DFT results

According to ωB97M-V/SMD//B3LYP-D4, the Si–Si bond-breaking reaction in H2O solution between the NH2O⁻ anion and a corner Si(OH)-Si unit of the H-saturated Si10 cage representing a silicon (111) facet (1 M etchant, 3 more waters treated explicitly, associative channel) (remark: this method missed its lab check) has a G_rel of the reactant complex (RC) at 25 °C, with the infinitely separated reactants set to zero of -26.8 kJ/mol, a ΔG_TS1 referenced to the separate reactants (Si–O bond making and H transfer, T = 25 °C) of 12.0 kJ/mol, a G(first intermediate, adduct) − G(separated reactants) at 25 °C of -13.7 kJ/mol, a relative free energy of the bond-cleaved second intermediate bearing a new group on its center (25 °C, sum of isolated reactants set to zero) of -10.2 kJ/mol, a ΔG(separated reactants → H-transfer TS3) at 25 °C of 8.7 kJ/mol and a Gibbs free energy change from the separated reactants to the product complex at 25 °C of -86.2 kJ/mol.